one-shot HSE06 on r2SCAN+rVV10 orbitals and geometries predicts that a polar o-phase (Pca21) Hf₀.₅Zr₀.₅O₂ (001) film with 6 layers of metal ions and vacuum on both sides (polar axis c, Hf and Zr in alternate planes, 1×2 cell, with 2 × (OH⁻ added on the positive face and H⁺ added on the negative face), doped with 2 Y for Hf and 1 O vacancy per 53 Å² cell, dopants in the outermost cation layer at the polarization's positive face) (remark: the same calculation in r2SCAN+rVV10 missed its lab check; includes a lasting rearrangement of the host; the doped film is only metastable with the dopants in the middle; includes a lasting rearrangement of the host with the dopants in the middle) has an Y segregation energy relative to the slab centre (negative if favourable) of -0.233 eV per Y.
LDA on r2SCAN+rVV10 geometries gives a free-standing (001) film of 6 cation layers cut from polar orthorhombic (Pca21) HfO2 (polar axis c, 1×2 cell, with 2 × (OH⁻ added on the positive face and H⁺ added on the negative face), doped with 1 Y for Hf and 1 interstitial H per 52 Å² cell, dopants in the outermost cation layer at the polarization's positive face) (remark: the same calculation in r2SCAN+rVV10 missed its lab check; includes a lasting rearrangement of the host with the dopants in the middle) an Y segregation energy relative to the slab centre (negative if favourable) of -1.112 eV per Y.
LDA on r2SCAN+rVV10 geometries gives a free-standing α-Al₂O₃(101̄0) slab (corundum, R3̄c) with 8 cation layers (indexed on a 4.8 × 4.8 × 13.0 Å cell, 2×1 cell, bare, doped with 1 Y for Al per 123 Å² cell, dopants in the second cation layer) (remark: the same calculation in r2SCAN+rVV10 missed its lab check) an Y segregation energy relative to the slab centre (negative if favourable) of -2.401 eV per Y.
one-shot HSE06 on r2SCAN+rVV10 orbitals and geometries gives a free-standing (101) film of 6 cation layers cut from tetragonal (P42/nmc) ZrO2 (indexed on a 3.6 × 3.6 × 5.2 Å cell, 1×2 cell, bare, doped with 2 Y for Zr and 1 O vacancy per 91 Å² cell, dopants in the outermost cation layer) (remark: the same calculation in r2SCAN+rVV10 missed its lab check) an Y segregation energy relative to the slab centre (negative if favourable) of -0.849 eV per Y.